{"formula": "low-density non-crystalline InGaZnO4 (mass density 4.75 g/cm³)", "case": "O atom (bonded to 1 In, 1 Ga and 1 Zn; 3.20 Å from the defect) at interstitial H (charge -1; as H on metal; nearest metals In at 1.9 Å, In at 1.9 Å, Ga at 3.2 Å, Ga at 3.2 Å and Zn at 3.3 Å)", "xc": "r²SCAN", "remark": "not checked against measurements; a learned potential made the glass; usually not the lowest form at this charge; includes a lasting rearrangement of the glass; without the cell's charged background, about 0.2 eV higher per unit of positive charge; with the core hole its sign may differ", "initial-state O 1s binding-energy shift (relative to its element's mean in the defect-free film) [eV]": -0.22, "initial-state O 1s binding-energy shift (relative to the same atom without the defect) [eV]": -0.20}